Task: estimate the DFT (PBEsol) result for tetragonal Hf$_{2}$Ni (I4/mcm).
Answer: density of states within about 0.2 eV of the Fermi level 1.026 states/eV per atom